DFT results

Formula & Case & Method & min. Cu-Cu bond distance [Å] & Longest Cu–Cu bond length [Å] & r(Cu_surf–N_ads) [Å] \\
\hline
bare Cu(111) & surface Cu atom (bonded to 9 Cu, and to N of the adsorbate; 0.1 Å above the adsorbate-free surface's top heavy atom; one of 2 alike) beside intact adsorbed MeNHNH2, coverage 1.14 per nm² & r2SCAN+rVV10 & 2.50 & 2.61 & 2.14 \\